Simulation summary

At the TASK on r²SCAN+rVV10 geometries level, a shorted Hf<sub>0.5</sub>Zr<sub>0.5</sub>O<sub>2</sub>-based FeCAP (Pca21 phase, (111) orientation) with Pt(111) electrodes (6 cation planes thick, ordered alloy, fcc Pt strained to fit the film, abrupt single-domain model, polarization counted from cubic fluorite, with 1 O removed for each outermost cation at its top interface, polarized toward the top interface) (remark: the same calculation in HSE06 missed its lab check; an electrode reconstructed; the film became polar in the plane at an interface) shows a Φ<sub>n</sub> (P pointing away from the interface) of 2.61 eV, a conduction-band offset from the electrode Fermi level (P toward the interface) of 1.44 eV, a Φ<sub>p</sub> (P pointing away from the interface) of 2.67 eV and a hole Schottky barrier height with polarization pointing toward the interface of 3.84 eV.
At the LDA on r²SCAN+rVV10 geometries level, a polar tetragonal (P4mm) PbZr<sub>0.5</sub>Ti<sub>0.5</sub>O<sub>3</sub>(001) slab between the (001) faces of two short-circuited nickel electrodes (16 cation planes thick, ending in (Zr,Ti)O2 below and PbO above, ordered alloy, fcc Ni strained to fit the film, single domain, polarized away from the top interface) (remark: the same calculation in HSE06 missed its lab check; an interface reacted; carriers spilled into the film in r2SCAN+rVV10, so barriers and fields reflect a pinned band edge, not the interface) shows a Φ<sub>n</sub> (P pointing away from the interface) of 0.94 eV, a conduction-band offset from the electrode Fermi level (P toward the interface) of -0.22 eV, a Φ<sub>p</sub> (P pointing away from the interface) of 1.41 eV and a hole Schottky barrier height with polarization pointing toward the interface of 2.57 eV.